Computed values

BaFe3Ge2 (#194) / r2SCAN / Ba 5p orbital occupancy per atom: 6.0 / EF-referenced center of mass of the occupied Ba 5p partial DOS: -13.69 eV / Fe 3d orbital occupancy per atom: 6.8 / EF-referenced center of mass of the occupied Fe 3d partial DOS: -2.68 eV / Ge 4s orbital occupancy per atom: 1.6 / EF-referenced center of mass of the occupied Ge 4s partial DOS: -8.80 eV
CsGdHgTe3 (#63) / r2SCAN+rVV10 / Cs 5p orbital occupancy per atom: 6.0 / VBM-referenced center of mass of the occupied Cs 5p partial DOS: -8.61 eV / Gd 5d orbital occupancy per atom: 1.9 / Gd 4f orbital occupancy per atom: 7.1 / VBM-referenced center of mass of the occupied Gd 4f partial DOS: -5.31 eV / Hg 5d orbital occupancy per atom: 9.9